{"formula": "periclase (magnesium oxide)", "case": "Cl-on-O substitution (ClO), defect charge of +1", "xc": "GGA-PBEsol", "distance from Cl to Mg (the 6 nearest Mg) [Å]": 2.30, "stretching force constant between Cl and Mg (the 6 nearest Mg) [eV/Å²]": 5.9}